DFT results

1. bare Mo(110) surface, ordered monolayer of the amine C6H7N (R-NH2 → RNH2*, R = phenyl): optB88-vdW on rev-vdW-DF2 geometries (remark: not checked against measurements; a small difference, which magnifies errors; at one density or more, a ring has leant over, and binds through its carbons) ΔE per added molecule (3.58 → 4.09 molecules/nm², ΔE < 0 favorable) -0.6 eV
2. monoclinic zirconium(IV) oxide, F_O–Mg_Zr complex, charge 0, spin 1/2, on the O site with 3 Zr at a mean 2.09 Å, about C1 symmetry, nucleus: F with 1 Mg at 2.06 Å and 2 Zr at 2.16 to 2.26 Å, part of the defect, 2.74 Å from the atom with the most spin: HSE (remark: this charge is never the stable one; in a test radical the isotropic part was over 25% off the all-electron value) smallest-magnitude ¹⁹F HFC tensor principal component -2.23 MHz, ¹⁹F hyperfine A-tensor eigenvalue with the second-largest absolute value -2.68 MHz, ¹⁹F hyperfine A-tensor eigenvalue with the largest absolute value 17.3 MHz, core-polarisation correction to a_iso(¹⁹F) -2.51 MHz
3. monoclinic hafnium(IV) oxide, Mg_Hf–W_Hf complex, in its lowest form at each charge: DD-r2SCAN (remark: not checked against measurements) (-1/0) defect level above the top of the valence band 3.65 eV, pressure coefficient of the (0/-1) transition level relative to the valence band maximum 20 meV/GPa, pressure dependence of the (0/-1) level depth below E_C, d(E_C − E_T)/dP -12 meV/GPa
4. the aqueous cleavage of the Si-O bond of Si(CH3)(OH)2-OSiH3 (a cluster model of a low-k organosilicate) by H3PO4, 6 further explicit waters, etchant at 1 mol/L, associative path: ωB97M-V/C-PCM//B3LYP-D4 (remark: this method missed its lab check) free energy of activation ΔG_act (25 °C, max. rise from reactants or any prior minimum) 76.2 kJ/mol, log10(k_Eyring/s⁻¹) per bond at 25 °C with 1 mol/L etchant -0.6
5. CoCl₂ adsorbed on the mixed cobalt/silicon-terminated (100) face of CoSi already covered with 3.4 N(CH₃)₂ species per square nanometer, 1.17 nm² cell: r2SCAN+rVV10//rev-vdW-DF2 (remark: the same calculation in rev-vdW-DF2 missed its lab check on clean surfaces; the energy of spin polarization is rev-vdW-DF2's; the slab's lower magnetic state isn't used) adsorption energy E_ads (negative = bound) -2.91 eV, change in adsorption energy relative to the clean surface (positive = weaker binding) 0.53 eV
6. layered hexagonal (held flat) GaN with Be on 25% of the cation sites and Si on 25% of the cation sites, stress-free, one quasi-random Ga24Be12Si12N48 cell: r2SCAN+rVV10 (remark: not checked against measurements) lattice constant a 3.109 Å, c-axis lattice parameter 4.737 Å
7. α-cristobalite SiO2(101) with 4.9 single silanols per nm², reaction Ga-O-H* + InMe3 → Ga-O-InMe2* + CH4 (next cycle's ligand exchange; following O-H* + GaMe3 → O-GaMe2* + CH4 and then O-GaMe2* + H2O → O-GaMe(OH)* + CH4 and then O-GaMe(OH)* + H2O → O-Ga(OH)2* + CH4; the grafted Ga is bonded to one O and one OH of the surface), 1.63 nm² cell: rev-vdW-DF2//r2SCAN+rVV10 (remark: not checked against measurements; the reference surface relaxed to a lower form; the starting fragment isn't quite the equation's) adsorption energy E_ads of the reactant (negative = exothermic) -0.86 eV, final-state energy with the by-product desorbed, referenced to the isolated reactants -1.72 eV, energy of the adsorbed products relative to the separated reactants, prior to desorption -1.69 eV, energy of desorption of the volatile reaction product -0.03 eV
8. elemental silicon (Si), Au_Si–In_Si complex, charge +1, spin 1/2, about Cs symmetry, nucleus: Au with 3 Si at 2.40 to 2.43 Å and 1 In at 2.73 Å, part of the defect, 2.4 Å from the atom with the most spin: DD-PBE0 on HSE06 geometries (remark: transition-metal guests' couplings missed their lab check) ¹⁹⁷Au isotropic hyperfine coupling constant -25.6 MHz, dipolar part T of the ¹⁹⁷Au hyperfine coupling (A∥ = a_iso + 2T) 13.9 MHz
9. gallium mononitride (GaN), Cd_Ga–Cd_Ga complex, net spin 1 μB at charge -1 and 0 μB at charge -2: HSE (remark: the pair isn't bound at some charges; such values missed their lab check) structural relaxation energy of the q = -1 state from the atomic positions of the q = -2 state 0.37 eV, S (q = -1, from the q = -2 geometry) 8.5, effective harmonic phonon energy of the q = -1 potential energy curve in the -1/-2 configuration coordinate diagram 32 meV, structural relaxation energy of the q = -2 state from the atomic positions of the q = -1 state 0.42 eV, S (q = -2, from the q = -1 geometry) 9.3, effective harmonic phonon energy of the q = -2 potential energy curve in the -1/-2 configuration coordinate diagram 36 meV
10. the gas-phase dissociative ionization e⁻ + Ir(iPr-amd)(C2H4) → Ir(C2H4) + iPr-amd⁺ (rearranged) + 2 e⁻, iPr-amd: N,N'-diisopropylacetamidinato: PBE0-D3(BJ)//ωB97X-D3(BJ) (remark: not checked against measurements) thermochemical threshold at 0 K 9.31 eV
11. bilayer of GaSe-type Ga2SSe (Se-Ga-Ga-S from the bottom) on GaS midway between AbbA BccB and AbbA CaaC stacking, sites lettered from the bottom, anions in capitals, strained to a common lattice: HSE06-D3(BJ) on r2SCAN+rVV10 geometries (remark: not checked against measurements; sensitive to the layer spacing, which this method didn't relax) E_rel (reference: AbbA BccB stacking) 17.77 meV per unit cell
12. Os₂Al₃ (space group No. 139), unsupported Ø 0.77 nm nanowire with [110] axial orientation, made, 15 atoms per repeat, as Al9Os6, 300 K, current along the wire: RPBE on rescaled r2SCAN geometries (remark: not checked against measurements) conductance in the ballistic limit 5.07 G₀, ballistic conductance per unit cross-sectional area 0.822 ×10¹⁵ S/m², ratio of ballistic conductance per cross-sectional area to that of the bulk 1.48, conductivity relative to bulk at the same constant relaxation time 0.965, majority-spin fraction of the ballistic conductance 49 %